Calculated properties

* RbAc2CuTeSe3 (Cmcm, No. 63), element: Rb: DFT (PBEsol) lowest PBEsol frequency among zone-center optical phonons and cell-doubling modes 16 1/cm